Cr2HfIr2Ti3 (I4mm) | DFT (r2SCAN) | heat of formation: -0.5 eV atom⁻¹
CuPd2Sc3 (P-3m1) | hybrid DFT (HSE06) (remark: doubtful: it includes the strain energy of another functional's geometry) | heat of formation: -0.8 eV atom⁻¹
Ge3Ti5Zr (Amm2) | DFT-PBEsol | heat of formation: -0.6 eV atom⁻¹
Sr2Ca2Zn3 (R-3m) | hybrid DFT (HSE06) (remark: doubtful: it includes the strain energy of another functional's geometry) | heat of formation: -0.1 eV atom⁻¹
MgSb2Sr2 (Cmc21) | r2SCAN+rVV10 (remark: doubtful: it includes the strain energy of another functional's geometry) | heat of formation: -1.1 eV atom⁻¹
As2HfNi4P2TiZr (Pm) | SevenNet-0 (machine-learned potential) | heat of formation: -0.9 eV atom⁻¹
CsRb2MgBr5 (Immm) | DFT-PBEsol | heat of formation: -1.8 eV atom⁻¹
BaZrP2 (R-3m) | hybrid DFT (HSE06) (remark: doubtful: it includes the strain energy of another functional's geometry) | heat of formation: -1.3 eV atom⁻¹
Au2Ca2Cu (Immm) | hybrid DFT (HSE06) (remark: doubtful: it includes the strain energy of another functional's geometry) | heat of formation: -0.5 eV atom⁻¹
AuIrSr4 (P4/mmm) | optPBE-vdW (remark: doubtful: it includes the strain energy of another functional's geometry) | heat of formation: -0.5 eV atom⁻¹
Au2Pd8Te (C2/m) | r2SCAN+SOC (remark: doubtful: it includes the strain energy of another functional's geometry) | heat of formation: -0.2 eV atom⁻¹
Zr2MoSi6 (C222) | DFT (r2SCAN) | heat of formation: -0.5 eV atom⁻¹